compound & system & functional & remark & result \\
\hline
amorphous Ga-Zn-O with Ga:Zn = 2:1 & O atom (neighbours Ga at 1.81 Å (which has 4 O), Zn at 1.93 Å (4 O), Zn at 1.95 Å (4 O)), defect-free, melt-quenched sample 7 & LAK ΔSCF on r2SCAN geometries & not checked against measurements; a learned potential made the glass & core-level O 1s binding-energy shift (relative to its element's mean in the defect-free film) -0.96 eV \\
Si$_{4}$O$_{5}$N$_{2}$ layer on the (001) surface of silicon & O atom (bonded to 1 B at 1.37 Å and 1 Si at 1.66 Å with an angle of 144°; bonded to the added B; 5.4 Å into the amorphous Si4O5N2 from the interface) at a Si dangling bond (backed by two N and one O) with B in place of the Si (charge 0; 4.0 Å into the amorphous Si4O5N2 from the interface) in a stack & r2SCAN ΔSCF on HSE06 geometries & atoms' shifts narrowly missed their lab check; one small model of the interface & core-level O 1s binding-energy shift (relative to the mean line inside the amorphous Si4O5N2 without the defect) 0.34 eV \\
dehydrated a-SiO$_{2}$ surface carrying free OH groups (1.4 per nm²) alongside strained, exposed Si atoms & O atom (bonded to O, and to Si of the surface) of intact adsorbed O3, surface concentration Γ = 0.69 nm⁻² & r2SCAN ΔSCF on r2SCAN+rVV10 geometries & not checked against measurements; one small patch, and a learned potential made the glass; the surface is metastable, as it has a lower form; less sure, as electrons probably drifted into a level that the hole pulls down & core-level O 1s binding-energy shift (relative to O bonded to O in gaseous O3) -3.00 eV; final-state (screening) part of the O 1s shift (relative to O bonded to O in gaseous O3) -2.68 eV \\
amorphous In-Zn oxide (In:Zn = 1:1) & O atom (neighbours Zn at 1.91 Å (which has 4 O), Zn at 1.99 Å (4 O), In at 2.09 Å (5 O), Zn at 2.13 Å (6 O); 3.18 Å from the defect) at an O vacancy holding one H (charge +1; as H on metal; the missing O was bonded to 1 In and 3 Zn; nearest metals Zn at 2.0 Å, In at 2.2 Å, Zn at 2.3 Å, In at 3.0 Å and Zn at 3.1 Å) & HSE06 ΔSCF on r2SCAN geometries & not checked against measurements; a learned potential made the glass; includes a lasting rearrangement of the glass; without the cell's charged background, about 0.2 eV higher per unit of positive charge & core-level O 1s binding-energy shift (relative to its element's mean in the defect-free film) 0.08 eV \\
Ti$_{3}$AlC(001)/a-HfO$_{2}$/Ti$_{3}$AlC(001) MIM structure & added O atom (bonded to 6 Ti at 2.06 to 2.15 Å; 2.0 Å into the electrode from the electrode's outer plane) at O on C's site (2.0 Å into the electrode from the electrode's outer plane) in a stack & r2SCAN ΔSCF & atoms' shifts narrowly missed their lab check; one small model of the interface; the stack's own moments are left out; the shift's zero is unsure by a few tenths of an eV; includes this model's interface dipole & core-level O 1s binding-energy shift (relative to the mean line 3 to 5.5 Å from the metal in the amorphous HfO2 without the defect) 0.81 eV \\
In-Ga-Zn oxide (amorphous, 3:1:1 metal atomic ratio) & O atom (neighbours Ga at 1.81 Å (which has 4 O), Zn at 1.99 Å (4 O), In at 2.17 Å (5 O); 2.47 Å from the defect) at an O vacancy (charge +2; the missing O was bonded to 2 In, 1 Ga and 1 Zn; nearest metals Zn at 2.3 Å, In at 2.5 Å, In at 2.7 Å, Ga at 2.9 Å and In at 3.1 Å) & LAK ΔSCF on r2SCAN geometries & not checked against measurements; a learned potential made the glass; without the cell's charged background, about 0.2 eV higher per unit of positive charge & core-level O 1s binding-energy shift (relative to its element's mean in the defect-free film) 0.33 eV \\
alpha-BeO & pair made of an interstitial H atom and a F-on-O substitution, charge -2, atom: O with 3 Be at 1.57 to 1.58 Å, 3.7 Å from the defect & r2SCAN ΔSCF & such values missed their lab check & core-level O 1s binding-energy shift (relative to the perfect crystal) -2.09 eV; initial-state part of the O 1s shift (relative to the perfect crystal) -2.04 eV; final-state (screening) part of the O 1s shift (relative to the perfect crystal) -0.05 eV \\
orthorhombic Hf$_{0.5}$Zr$_{0.5}$O$_{2}$ capacitor with W(001) electrodes and 6.0 excess oxygen atoms per nm² & O atom (bonded to 2 W at 1.99 to 2.11 Å and 1 Hf at 2.04 Å; 2.9 Å from the defect's centre; 1.3 Å outside the electrode's outer plane that the polarization points away from) at N on O's site (1.3 Å outside the electrode's outer plane that the polarization points away from) in a stack & r2SCAN ΔSCF & atoms' shifts narrowly missed their lab check; one small model of the interface; the stack has a lower, rebuilt form; the shift's zero is unsure by a few tenths of an eV & core-level O 1s binding-energy shift (relative to the mean line 3 to 5.5 Å from the metal in the orthorhombic Hf0.5Zr0.5O2 without the defect) -0.62 eV \\
amorphous SiO$_{2}$ layer between (001)-oriented TiN electrodes with an additional 1.7 oxygen atoms per square nanometre & O atom (bonded to 1 Si at 1.62 Å and 1 Ti at 1.88 Å with an angle of 95°; bonded to the added Ti; 4.0 Å into the amorphous SiO2 from the electrode's outer plane) at Ti on Si's site (2.1 Å into the amorphous SiO2 from the electrode's outer plane) in a stack & r2SCAN ΔSCF & atoms' shifts narrowly missed their lab check; one small model of the interface & core-level O 1s binding-energy shift (relative to the same atom without the defect) -2.17 eV \\
baddeleyite (ZrO$_{2}$) & pair made of a La-on-Zr substitution and a F-on-O substitution, charge 0, on the O site with 3 Zr at 2.05 to 2.16 Å, atom: O with 2 Zr at 1.99 to 2.11 Å and 1 La at 2.25 Å, 2.3 Å from the defect & r2SCAN ΔSCF & such values missed their lab check & core-level O 1s binding-energy shift (relative to the same site in the perfect crystal) -0.31 eV; core-level O 1s binding-energy shift (relative to the mean over O's sites in the perfect crystal) -0.53 eV; initial-state part of the O 1s shift (relative to the same site in the perfect crystal) -0.34 eV; final-state (screening) part of the O 1s shift (relative to the same site in the perfect crystal) 0.03 eV \\
a-HfO$_{2}$-coated a-InGaZn$_{4}$O$_{7}$ & O atom (bonded to 3 Zn at 1.97 to 2.08 Å and 1 Hf at 2.12 Å; 2.9 Å from the defect's centre; 0.7 Å into the amorphous InGaZn4O7 from the interface) at an O vacancy (charge +2; 2.7 Å into the amorphous InGaZn4O7 from the interface) in a stack & r2SCAN ΔSCF on HSE06 geometries & atoms' shifts narrowly missed their lab check; one small model of the interface; includes a wider rearrangement of the stack & core-level O 1s binding-energy shift (relative to the mean line inside the amorphous InGaZn4O7 without the defect) 0.25 eV \\
In-Ga-Zn oxide (amorphous, 2:1:3 metal atomic ratio) & O atom (of a hydroxyl; neighbours Zn at 1.97 Å (which has 4 O), Zn at 1.97 Å (4 O), Zn at 2.10 Å (4 O); H at 0.986 Å; 0.99 Å from the defect) at interstitial H (charge +1; as a hydroxyl; nearest metals Zn at 2.4 Å, Zn at 2.5 Å, Zn at 2.6 Å, Ga at 2.9 Å and Zn at 3.2 Å) & HSE06 ΔSCF on r2SCAN geometries & a learned potential made the glass; includes a lasting rearrangement of the glass; without the cell's charged background, about 0.2 eV higher per unit of positive charge & core-level O 1s binding-energy shift (relative to its element's mean in the defect-free film) 2.10 eV \\
amorphous Ga-Zn-O with Ga:Zn = 1:2 & O atom (of a hydroxyl; neighbours Zn at 1.99 Å (which has 4 O), Zn at 2.01 Å (4 O), Zn at 2.03 Å (5 O); H at 0.985 Å; 0.99 Å from the defect) at interstitial H (charge +1; as a hydroxyl; nearest metals Zn at 2.4 Å, Zn at 2.4 Å, Zn at 2.4 Å, Ga at 2.6 Å and Zn at 2.8 Å) & r2SCAN ΔSCF & a learned potential made the glass; includes a lasting rearrangement of the glass; without the cell's charged background, about 0.2 eV higher per unit of positive charge & core-level O 1s binding-energy shift (relative to its element's mean in the defect-free film) 0.80 eV \\
o-Hf$_{0.5}$Zr$_{0.5}$O$_{2}$(100) on a-SiO$_{2}$ & O atom (bonded to 2 Si at 1.62 Å with an angle of 116°; 3.7 Å from the defect's centre; 1.7 Å into the amorphous SiO2 from the interface) at an O vacancy (charge +2; 0.6 Å into the amorphous SiO2 from the interface) in a stack & HSE06 ΔSCF & atoms' shifts narrowly missed their lab check; one small model of the interface; the alloy is an ordered stand-in; includes a wider rearrangement of the stack; atoms move off their sites; includes this model's interface dipole & core-level O 1s binding-energy shift (relative to the mean line inside the orthorhombic Hf0.5Zr0.5O2 without the defect) 2.09 eV \\
H-covered Si(100)-p(2×1) with all dimers doubly occupied (one H per dimer Si) & O atom (bonded to H, and to Si of the surface) of intact adsorbed OH, surface concentration Γ = 0.85 nm⁻² & r2SCAN ΔSCF on r2SCAN+rVV10 geometries & not checked against measurements; a bond of the surface opens & core-level O 1s binding-energy shift (relative to O bonded to 2 H in gaseous H2O) -3.06 eV; initial-state part of the O 1s shift (relative to O bonded to 2 H in gaseous H2O) 0.43 eV; final-state (screening) part of the O 1s shift (relative to O bonded to 2 H in gaseous H2O) -3.49 eV \\
rutile GeO$_{2}$ & pair made of an As-on-Ge substitution and an As-on-Ge substitution, charge 0, atom: O with 2 As at 1.77 to 2.14 Å and 1 Ge at 1.89 Å, 1.8 Å from the defect & r2SCAN ΔSCF & such values missed their lab check & core-level O 1s binding-energy shift (relative to the perfect crystal) -0.47 eV; initial-state part of the O 1s shift (relative to the perfect crystal) -0.15 eV; final-state (screening) part of the O 1s shift (relative to the perfect crystal) -0.32 eV \\